Calculated properties

Task: estimate the r2SCAN+rVV10 result for the band of the Si-O stretch of OH bonded to Si (mixed with the bend of OH bonded to Si; motion of the slab's own bonds; 6 modes per cell) at the reacting site before the step O-H* + HfCp2Me2 → O-Hf(C5H5)2Me* + CH4 on α-cristobalite SiO2(101) with 4.9 single silanols per nm² (1.6 nm² cell) (remark: such values missed their lab check in r2SCAN+rVV10).
Answer: intensity-weighted band centre (harmonic) 916 cm⁻¹ and harmonic freq. (deuterated, H → D) 880 cm⁻¹

Task: estimate the DFT (PBEsol) result for the band of the bend of OH bonded to Ga and In (the lower in wavenumber of 2 such; one mode per cell) at the reacting site before the step O-GaMe2* + H2O → O-GaMe(OH)* + CH4 (earlier: GaMe3 binds at O-H and loses Me as CH4) on amorphous InGaZnO4 with 6.9 OH/nm² (in-plane cell area of 1.2 nm²) (remark: such values missed their lab check in r2SCAN+rVV10; one small patch, and a learned potential made the glass; noisy force constants).
Answer: harm. freq. 807 cm⁻¹